First-principles data

Task: estimate the r2SCAN result for β-Mg2P2O7.
Answer: hole mass (at 4° from the normal to the ab plane) 1.7 m_e, hole mass (along b) 2.1 m_e and hole mass (at 4° from a) 11 m_e

Q: What does r2SCAN give for CsOsTeO6 (Imma)?
A: The hole mass (along a) is 2.6 m_e, the hole mass (along c) is 5.6 m_e and the hole mass (along b) is 6.6 m_e.

Task: estimate the r2SCAN+rVV10 result for K2Ce2S5 (Cmce).
Answer: hole mass (along b) 1.0 m_e and hole mass (along c) 1.1 m_e

Q: What does r2SCAN+U give for NaVO2 (C2/m)?
A: The hole mass (along a) is 1.5 m_e and the hole mass (along b) is 3.4 m_e.